Task: estimate the DFT-PBEsol result for N diffusion along the Σ17 (530)[001] symmetric tilt grain boundary in bcc Mo (remark: the same calculation in r2SCAN missed its lab check).
Answer: N_i migration barrier, [001] direction 1.31 eV and N_i migration barrier, [3-50] direction 1.31 eV